DFT results

Compound & Space group & Theory & Result & measured \\
\hline
TaPd5P & P4/mmm & r2SCAN & volume per atom 15.3 Å3/atom & - \\
rhombohedral Ba$_{2}$CoRhGa$_{6}$ & R-3m, no. 166 & r2SCAN & average volume of barium atoms by Bader partitioning 26.6 Å^3; average volume of cobalt atoms by Bader partitioning 15.6 Å^3; average volume of rhodium atoms by Bader partitioning 23.2 Å^3; average volume of gallium atoms by Bader partitioning 19.9 Å^3 & - \\
orthorhombic InS & Immm, no. 71 & r2SCAN+rVV10 & m$_{e}$* along a 0.25 mₑ; electron effective mass along c 0.25 mₑ; effective electron mass in the b direction 0.58 mₑ & InS (orthorhombic, Pnnm): electron mass 0.4 m_e \\
tetragonal Cs$_{2}$CrI$_{4}$ & I4/mmm, no. 139 & r2SCAN+U+rVV10 & Cr–I nearest-neighbor distance 2.83 angstrom; Cs–I nearest-neighbor distance 3.80 angstrom & - \\
orthorhombic SrB$_{2}$O$_{4}$ & Pbcn, no. 60 & r2SCAN & average volume of strontium atoms by Bader partitioning 16.7 Å^3; average volume of boron atoms by Bader partitioning 1.6 Å^3; average volume of oxygen atoms by Bader partitioning 16.5 Å^3 & - \\
HfTiAl & P63/mmc & r2SCAN & incompressibility 119 GPa & - \\
hexagonal CsV$_{3}$F$_{9}$ & P6/mmm, no. 191 & HSE06 & highest V on-site moment magnitude within atom-centered spheres 1.79 Bohr magnetons & - \\
monoclinic Na$_{2}$CeMgSe$_{4}$ & P2/m, no. 10 & r2SCAN+rVV10 & Mg–Se nearest-neighbor distance 2.79 angstrom; Ce–Se nearest-neighbor distance 2.81 angstrom; Na–Se nearest-neighbor distance 2.97 angstrom & - \\